compound	space group	case	method	remark	substitution energy [eV]
ordered In0.8Ga0.2N	R3m, rhombohedral	O_N (site 5 of 5), 1 of 15 replaced	HSE	-	-2.13
CaCoSb2	P4/nmm	Au substituting for Co, 1 in 8	r²SCAN+rVV10	doubtful: it includes the strain energy of another functional's geometry	-0.36
Pt3AgCu8	Pmmm, orthorhombic	Pd_Pt (next to 12 Cu), 1 of 12 replaced	r²SCAN+rVV10	-	0.20
ordered GaP0.125As0.875	Cm, monoclinic	Zn_Ga (site 2 of 8), 1 of 16 replaced	GGA-PBEsol	-	0.68
ScTi2Al4	I4/mmm, tetragonal	Hf_Ti, 1 of 8 replaced	PET-MAD-S 1.6 (machine-learned potential)	-	0.28
ordered InAs0.2Sb0.8	I-4, tetragonal	Sn_Sb, 1 of 12 replaced	r²SCAN+SOC	doubtful: it includes the strain energy of another functional's geometry	0.93
CrB-type ZrAl	Cmcm, orthorhombic	Na_Zr, 1 of 12 replaced	optB88-vdW	doubtful: it includes the strain energy of another functional's geometry	2.15
InAlAsSb	R3m	Te substituting for Sb (next to 1 Al and 3 In), 1 in 8	PET-OMat-S (machine-learned potential)	-	-0.47
Au7AgIn2Sn2	C2/m, monoclinic	Ga_Sn, 1 of 4 replaced	MACE-MPA-0 (machine-learned potential)	-	0.22
AuPSe4	P-1, triclinic	Bi_Se (site 3 of 4), 1 of 24 replaced	r²SCAN+D4	doubtful: it includes the strain energy of another functional's geometry	0.88
Nb2Mo2C3	C2/m, monoclinic	Hf_Nb, 1 of 8 replaced	GGA-PBEsol	-	-0.81
Ba2Ca2SbBiS	I4mm, tetragonal	Se_S, 1 of 5 replaced	SevenNet-l3i5 (machine-learned potential)	-	0.67
Cd5HgTe6	P1, triclinic	Mn_Cd (site 4 of 5), 1 of 10 replaced	r²SCAN	-	-0.05
Cd2Zn4S3Se3	Pmm2, orthorhombic	Te_Se (site 2 of 3), 1 of 6 replaced	HSE	-	0.66
AgCuHgGeSe4	I-4, tetragonal	In_Hg, 1 of 4 replaced	vdW-DF3-opt1	doubtful: it includes the strain energy of another functional's geometry	-0.44
TiAu4	C2/m, monoclinic	Ru_Ti, 1 of 6 replaced	HSE	doubtful	2.11
Sr2B2S5	P1, triclinic	P_S (site 5 of 5), 1 of 20 replaced	WC	doubtful: it includes the strain energy of another functional's geometry	2.96
LiInSi2O6 clinopyroxene	-	Al_Si, 1 of 8 replaced	GGA-PBEsol	doubtful	2.64
YPd6Ga4	P-6m2, hexagonal	Hg_Ga (9-fold site), 1 of 12 replaced	GGA-PBEsol	-	2.06
LiNbO3-type ZnTiO3	R3c	Ir substituting for Zn, 1 in 8	HSE	doubtful: it includes the strain energy of another functional's geometry	4.16
ZnSnPSb	I212121, orthorhombic	C_P, 1 of 8 replaced	HSE	doubtful: it includes the strain energy of another functional's geometry	3.39
VSn3S4Te4	P3m1	Sb substituting for S (site 4 of 4), 1 in 12	BEEF-vdW	doubtful: it includes the strain energy of another functional's geometry	1.23
Pb2CdSeTe2	P-3m1, trigonal	Sb_Te, 1 of 8 replaced	r²SCAN-L	doubtful: it includes the strain energy of another functional's geometry	1.53
KZn2BO3Br2	R32	Sb substituting for Zn, 1 in 14	r²SCAN+D3(BJ)-ATM	-	3.87